Simulation summary

rhombohedral potassium niobium oxide in R3m by GW (G0W0 from LDA) -> computed smallest direct gap 4.943 eV
tetragonal Fe3Ni2 in P4/mmm, (001)-plane biaxial strain: -1.2% by GGA-PBE -> strain normal to the (001) plane 1.177 %
Co3NiCu2 in Cm, +1% uniaxial strain along [010] by MACE-MPA-0 (machine-learned potential) -> energy relative to the unstrained cell 0.803 meV/atom, uniaxial stress, positive in tension 2.241 GPa
t-zirconium dioxide, +3% [001] uniaxial strain by GGA-PBEsol -> lattice constant a 3.576 Å, lattice constant c 5.331 Å, density 6.003 g/cm³, mean distance to the nearest neighbour 2.065 Å, shortest distance from O to its first shell of neighbours 2.065 Å, longest distance from O to its first shell of neighbours 2.065 Å; vs experiment: unstrained ZrO2 (tetragonal, P42/nmc): a = 5.11 Å (face-centred fluorite-type cell), density = 6.1 g/cm³ (high-temperature form)
h-boron nitride in P6_3/mmc, +0.8% [11-20] uniaxial strain by HSE06@PBE -> computed band gap 4.8 eV; vs experiment: unstrained BN (hexagonal, P63/mmc): band gap = 5.97 eV (single crystal)
CdZnGa4O8 in C2/m, +0.5% biaxial strain in the (001) plane by GGA-PBE -> electron effective mass 0.18 electron masses
trigonal ordered InSe0.75S0.25 in P3m1 by HSE06@PBE -> computed band gap 1.0 eV
siderite (ferrous carbonate), (0001)-plane biaxial strain: -1.6% by SevenNet-l3i5 (machine-learned potential) -> energy relative to the unstrained cell 3.770 meV/atom, mean in-plane stress, positive in tension -3.743 GPa
monoclinic ordered SrZr0.5Hf0.5O3 in C2/m by GGA-PBE -> volume 14 Å³ per atom
orthorhombic CoFe in Cmmm, +4.5% [100] uniaxial strain by GGA-PBEsol -> longest distance from Fe to its first shell of neighbours 2.448 Å, mean transverse strain -1.681 %
GaAlN2O8 in C2, +1.6% biaxial strain in the (001) plane by HSE06@PBE -> computed band gap 6.2 eV
hexagonal AgIn in P-6m2, +1.5% [11-20] uniaxial strain by PET-MAD-S 1.6 (machine-learned potential) -> energy relative to the unstrained cell 0.400 meV/atom, uniaxial stress, positive in tension 0.400 GPa
H2CdO2, nanosheet, biaxial in-plane strain ε = -1% by PET-OMat-S (machine-learned potential) -> energy relative to the unstrained cell 0.911 meV/atom, mean in-plane stress, positive in tension -0.682 N/m
rhombohedral ordered CuSn0.5Ge0.5O3 in R3 by HSE06 hybrid DFT -> magnetic moment 0.2 μB per atom
tetragonal CaAl2HfO6 in P4/mmm by rev-vdW-DF2 -> electron effective mass 0.56 electron masses
tetragonal Cr6RuIrN2 in P4/mmm, (001)-plane biaxial strain: +1% by GGA-PBE -> density of states within about 0.2 eV of the Fermi level 1.311 states/eV per atom, energy relative to the unstrained cell 4.048 meV/atom, mean in-plane stress, positive in tension 5.833 GPa